{"compound": "monoclinic SnSi₅C₆", "space_group": "Cm", "method": "TPSS", "hole mass (harmonic mean over directions) [m_e]": 0.688}
{"compound": "monoclinic PbGe₂SiO₈", "space_group": "P2", "method": "DFT (LDA)", "remark": "doubtful", "hole mass (harmonic mean over directions) [m_e]": 2.456}
{"compound": "cubic KTO", "system": "-2% (001) biaxial strain", "method": "DFT (r2SCAN)", "remark": "doubtful", "hole mass (harmonic mean over directions) [m_e]": 1.436}
{"compound": "tetragonal PbTi₂SnO₆", "space_group": "P4/mmm", "method": "DFT (PBE)", "hole mass (harmonic mean over directions) [m_e]": 0.419}
{"compound": "trigonal Cu₂InGaO₄", "space_group": "P-3m1", "system": "3 GPa", "method": "DFT (PBEsol)", "remark": "doubtful", "hole mass (harmonic mean over directions) [m_e]": 2.879}
{"compound": "NaAlTe2", "space_group": "I4/mcm", "method": "DFT (PBEsol)", "remark": "doubtful", "hole mass (harmonic mean over directions) [m_e]": 0.480}
{"compound": "trigonal Mg₂Cd₂S₃Se", "space_group": "P3m1", "method": "DFT (PBEsol)", "hole mass (harmonic mean over directions) [m_e]": 0.400}
{"compound": "orthorhombic LAO", "space_group": "Imma", "method": "DFT (PBEsol)", "remark": "doubtful", "hole mass (harmonic mean over directions) [m_e]": 1.545}